Calculated properties

GGA-PBEsol gives the (110) surface plane of TiS2 (I-42d, no. 122) (5.7-Å-thick slab) (remark: doubtful: the cells may differ in a second way, such as a distortion that only some of them made, so their differences needn't come from the stated change) an electron affinity of 5.52 eV.

HSEsol predicts that a sheet of Sb2S3 (R-3m) (1 layer) has an electron affinity of 5.07 eV.

rev-vdW-DF2 predicts that an ultrathin sheet of Janus PtSSe (P3m1, no. 156) (2L) (remark: doubtful) has an electron affinity of 5.55 eV.

GGA-PBEsol predicts that the (010) surface of Rb2CaHfSe4 (C2/m) (10.1 Å film) has an electron affinity of 3.70 eV.

HSE06@PBE predicts that an ultrathin sheet of BiSbSe3 (Cm, no. 8) (1 layer thick) (remark: doubtful) has an electron affinity of 4.73 eV.

SCAN gives the (0001) surface plane of hexagonal Na3Sb (9.5-Å-thick slab) an electron affinity of 1.92 eV. Experiment gives Na3Sb (hexagonal, P63/mmc) an electron affinity of 2.5 eV (n-type photocathode).

r2SCAN meta-GGA predicts that Si substituting for As (site 3 of 3) in a sheet of Ge2AsP (11.1% Si) (remark: doubtful) has an electron affinity of 4.91 eV.

GGA-PBEsol gives the (010) surface plane of ordered Si0.5Ge0.5 (Imm2, no. 44) (slab thickness 11.9 Å, H-passivated) an electron affinity of 3.53 eV.

GGA-PBEsol predicts that the (010) surface plane of Nb2O5 (Pmmn, no. 59) (19.3-Å-thick slab) has an electron affinity of 4.71 eV. Experiment gives Nb2O5 (phase not stated) an electron affinity of 4.33 eV.

WC predicts that an ultrathin sheet of ordered Mo0.5W0.5Se2 has an electron affinity of 3.75 eV.

PBE+D3(BJ) gives an ultrathin sheet of ordered Cd0.5Mg0.5Cl2 (C2/m, no. 12) (2L) an electron affinity of 3.80 eV.

r²SCAN+D3(BJ) predicts that an ultrathin sheet of ordered InSe0.5S0.5 (R3m, no. 160) (3L) (remark: doubtful) has an electron affinity of 4.85 eV.

GGA-PBEsol predicts that the (10-10) surface plane of beta-CuCl (6.6-Å-thick slab) has an electron affinity of 4.08 eV.

PW91 predicts that the (110) surface of CdZnO2 (P4/mmm) (4.5 Å film) has an electron affinity of 4.53 eV.

PBE+D3(BJ) gives the (11-20) surface plane of BeZn3S3Se (P3m1, no. 156) (9.4-Å-thick slab) an electron affinity of 3.20 eV.

HSE06@PBE predicts that the (100) surface plane of SnSi2Ge3 (I-4m2, no. 119) (slab thickness 8.1 Å, H-passivated) has an electron affinity of 3.20 eV.